LDA run on Ca2In2S5 [P-3m1] finished: lowest zone-center optical phonon frequency (negative if imaginary) = 30.95 cm^-1